Within r2SCAN ΔSCF on HSE06 geometries, an O atom (bonded to 2 Si at 1.61 to 1.63 Å with an angle of 137°; 4.7 Å from the defect's centre; 5.3 Å into the amorphous SiO2 from the interface at the C face (000-1) of 4H-SiC) at an O vacancy (charge 0; 2.5 Å into the amorphous SiO2 from the interface at the C face (000-1) of 4H-SiC) in a stack of SiO2 on polar 4H-SiC surfaces (remark: atoms' shifts narrowly missed their lab check; one small model of the interface) is found to have an O 1s chemical shift relative to the same atom in the absence of the defect of -0.04 eV.
Within HSE06, a nearest-neighbor N_{O}–B_{Si} pair in low quartz (SiO2) (ground-state configuration in each charge state) (remark: the supercell may bias an open shell's anisotropy; not checked against measurements) is found to have a minimum eigenvalue of the elastic dipole tensor P(q = +1), electron chemical potential at the VBM (positive for a defect that expands the host) of -22.6 eV, an intermediate principal value of the elastic dipole tensor (positive = expansive) for charge state +1, Fermi level at the VBM of -1.6 eV and a maximum eigenvalue of the elastic dipole tensor Pij for q = +1 and EF = E_VBM (positive = expansive) of 7.1 eV.
Within r2SCAN, the recoil ejection of HfCl(OH2) from the surface of amorphous HfO2 with 6.7 OH per nm², then modified (added HCl: 3.3 per nm²) (kick along the outward normal to the group fragment of 1 Hf, 1 Cl, 1 O and 2 H as a whole, which has 5 Hf-O bonds to the surface and whose Hf lies 2.37 Å below the highest atom, 1.19 nm² cell at 0 K) (remark: not checked against measurements; a learned potential made the glass) is found to have a frozen-atom removal energy (to take neutral fragment of 1 Hf, 1 Cl, 1 O and 2 H far away with every atom frozen) of 20.05 eV.
Within r2SCAN+rVV10, the reaction Si-O + HCl → Si-Cl + H-O of one molecule with one Si-O bond in Hf2Si2O5N2 (amorphous) (for one representative 1.67 Å Si–O bond, attacked Si coordinated by 2 O and 2 N, leaving O by 2 Si, Si–O–Si angle 129°) (remark: not checked against measurements; a learned potential made the glass; other bonds change too; the search is unsure in glasses with a metal) is found to have a pre-reactive complex energy relative to the separated reactants (free molecule and empty glass) of 1.47 eV.
Within HSE06, the Pt_{Al} defect in wurtzite AlN [P6_3mc] (charge -1, spin 1, about Cs symmetry, nucleus: Al with 4 N at 1.85 to 1.91 Å, 3.03 Å from the atom with the most spin) (remark: the isotropic part lacks core polarization) is found to have a ²⁷Al principal hyperfine constant Aii (smallest in magnitude) of -2.87 MHz, an intermediate-magnitude principal value of the ²⁷Al hyperfine tensor of -4.41 MHz and a largest-magnitude principal value of the ²⁷Al hyperfine tensor of -4.55 MHz.
Within RPBE//rev-vdW-DF2, the reaction SiF3CH3* → SiF2CH3* + F* on Mo/Si-terminated tetragonal MoSi2(110) (remark: DFT didn't follow the whole path; the reactant is unbound in this method, so this means little) is found to have an activation energy from the adsorbed reactant of 0.95 eV.
MoO2Cl2 adsorbed on GaN(10-10), with one OH on each top Ga and one H on each top N (coverage 1.01 per nm², intact) was studied in rev-vdW-DF2//r2SCAN+rVV10 (remark: not checked against measurements), where its ΔE_ads (negative means binding) equals -1.34 eV.
Si [P6_3/mmc] (hexagonal-diamond structure, in tension along [2-1-10], other stresses relaxed) was studied in r2SCAN, where its volume strain εV in tension at ε = 26.2% equals 7.0 %.
Within LC-ωPBE-D3(BJ)/SMD//B3LYP-D4 with no outer waters, the aqueous conversion of [Zn(C6H6NO6)(H2O)2]⁻ (distorted octahedral, singlet, ligand bound by 1 amine N and 3 carboxyl O) to [Zn(C6H6NO6)(H2O)]⁻ (trigonal bipyramidal, singlet, ligand bound by 1 amine N and 3 carboxyl O) (balanced by liquid water; ligand, in any protonation state: nitrilotriacetate) (remark: not checked against measurements) is found to have a standard Gibbs energy change (ΔG°, 25 °C) of -18.0 kJ/mol.
Within rev-vdW-DF2, an ordered monolayer of the thiol C11H24S (R-SH → RS* + ½ H2, R = undecyl) on bare Rh(111) (remark: not checked against measurements; a small difference, which magnifies errors) is found to have a differential reaction energy per molecule from 4.02 to 4.60 molecules/nm² (negative = favorable) of -2.4 eV and a differential reaction energy per molecule from 4.60 to 5.36 molecules/nm² (negative = favorable) of -1.7 eV.
non-polar orthorhombic (Pbcn) ZrO2 with S on 6.25% of the anion sites (fully relaxed Zr32O60S4 supercell) was studied in r2SCAN+rVV10 (remark: not checked against measurements), where its min(apc, bpc, cpc) equals 5.091 Å, its second-longest pseudocubic lattice parameter equals 5.251 Å and its longest pseudocubic lattice parameter equals 5.643 Å.
An Al atom (in C4H10AlO; bonded to O and C, and to 2 Al of the surface) of the adsorbed product of the step AlMe2(OiPr) → AlMe(OiPr)* + Me* on bare (111)-oriented aluminum surface (0.91 nm⁻² coverage) was studied in r2SCAN+rVV10 (remark: the product may have lower forms), where its Al–O bond length equals 1.83 Å, its Al–C bond length equals 1.95 Å, its shortest bond length Al-Al (to the surface) equals 2.64 Å, its longest bond length Al-Al (to the surface) equals 2.66 Å and its height above the topmost non-hydrogen atom of the adsorbate-free surface equals 2.1 Å.